With r2SCAN+rVV10, we obtain for BaMnOS [No. 63] a magnetization M of 0.00 μB per atom.